| Crystal | Symmetry | Case | Functional | Remark | Result |
|---|---|---|---|---|---|
| CaCuO2 | P4/mmm | +2.4% biaxial strain in the (001) plane | MACE-MPA-0 (machine-learned potential) | - | volume 12.6 Å³ per atom |
| ordered MoSe<sub>1.75</sub>S<sub>0.25</sub> | - | two-dimensional structure, +1% in-plane biaxial strain | PW91 | - | electron effective mass 0.53 electron masses |
| RhPt2Ni | P3m1 | - | PBEsol | - | density of states within about 0.2 eV of the Fermi level 1.772 states/eV per atom; mean Fermi velocity 2.762 10⁵ m/s; spin polarisation near the Fermi level -27.39 %; largest spin moment on one atom 0.883 μB |
| ordered In<sub>0.25</sub>Ga<sub>0.375</sub>Al<sub>0.375</sub>N | Cm | +1.5% [001] uniaxial strain | PBE | - | volume 12.4 Å³ per atom |
| GeSb<sub>2</sub>Se<sub>2</sub>Te<sub>2</sub> | - | two-dimensional structure, uniaxially strained in-plane by +1%, normal to a shortest lattice vector | HSE06@PBE | doubtful | electron affinity 3.91 eV |
| VSn<sub>2</sub>S<sub>5</sub>Se | P3m1 | -2.4% uniaxial deformation along [1-100], cell otherwise fixed | LDA | - | magnetic moment 0.11 μB per atom |
| Hg<sub>3</sub>S<sub>2</sub>Se | P-3m1 | - | RPBE | doubtful | density of states at the Fermi level 0.443 states/eV per atom |
| ordered Al<sub>0.75</sub>Ga<sub>0.25</sub>As | P-43m | biaxially strained by -1.5% in the (111) plane | PBE+D3(BJ) | - | volume 22.3 Å³ per atom |